First-principles data

PET-OMat-S+D3(BJ) (machine-learned potential) gives a neutral Rb vacancy in RbKSb2S4 (space group C2) (vs. pure elements, 32 atoms/cell) a formation energy E_f of 3.2 eV.

r²SCAN predicts that a neutral S vacancy (site 1 of 3) in Mg2Zn3S5 (space group I-4m2) (vs. pure elements, 50 atoms/cell) has a formation energy E_f of 4.3 eV.

GGA-PBEsol gives a neutral Cu vacancy in CuZnBi (space group F-43m) (vs. pure elements, 24 atoms/cell) (remark: doubtful) a formation energy E_f of -0.2 eV.

GGA-PBEsol predicts that a neutral Pt vacancy (site 3 of 4) in Sc2TiPt9 (space group P4/mmm) (vs. pure elements, 24 atoms/cell) has a formation energy E_f of 2.4 eV.

PET-OMAD-S (machine-learned potential) predicts that a neutral Ge-on-Rh antisite in BaPdRhGe2 (space group I-4m2) (25-atom cell, from the pure elements) (remark: doubtful: it relaxed to a cell whose proportions differ from the given one's by over 8%) has a formation energy E_f of 0.8 eV.

PET-OMat-S (machine-learned potential) gives a neutral Sn vacancy (site 2 of 2) in Ni3Ag3Sn2 (space group Pmm2) (vs. pure elements, 32 atoms/cell) a formation energy E_f of 1.7 eV.

HSE gives neutral interstitial H in MgIn4Ga4 (space group I4/mmm) (vs. pure elements, 27 atoms/cell) (remark: doubtful: it includes the strain energy of another functional's geometry) a formation energy E_f of 1.3 eV.

r2SCAN+SOC predicts that a neutral Ge interstitial in Sc7Ge2Te2 (space group Imm2) (33-atom cell, from the pure elements) (remark: doubtful: it includes the strain energy of another functional's geometry) has a formation energy E_f of -0.1 eV.

GGA-PBEsol gives a neutral Se vacancy (site 1 of 3) in Pb8S5Se3 (space group Pmm2) (vs. pure elements, 32 atoms/cell) a formation energy E_f of 2.1 eV.

r²SCAN gives a neutral In-on-Ga antisite (10-fold site) in Ag6InGa8 (space group R-3) (30-atom cell, from the pure elements) a formation energy E_f of 0.1 eV.

PET-OMat-S (machine-learned potential) gives a neutral Ag vacancy in a sheet of Ag2MoBr6 (vs. pure elements, 36 atoms/cell) a formation energy E_f of 0.4 eV.

LAK gives a neutral Zn vacancy (site 6 of 6) in Zn6S3SeTe2 (space group Cm) (vs. pure elements, 24 atoms/cell) (remark: doubtful: it includes the strain energy of another functional's geometry) a formation energy E_f of 2.8 eV.

GGA-PBEsol gives a neutral Si vacancy (site 2 of 3) in Mn3Fe8Si5 (space group Pm-3m) (vs. pure elements, 32 atoms/cell) a formation energy E_f of 4.1 eV.

r2SCAN+SOC gives a neutral Sn self-interstitial in Pt9Sn2Sb (space group P4/mmm) (vs. pure elements, 24 atoms/cell) (remark: doubtful: it includes the strain energy of another functional's geometry) a formation energy E_f of 8.2 eV.

r²SCAN predicts that a neutral Se vacancy (next to 2 Mo and 1 Nb) in a sheet of NbMoSe4 (vs. pure elements, 36 atoms/cell) has a formation energy E_f of 2.5 eV.

MACE-MPA-0 (machine-learned potential) predicts that a neutral Ti vacancy in TiV2NiSi2 (space group R-3m) (vs. pure elements, 24 atoms/cell) has a formation energy E_f of 3.2 eV.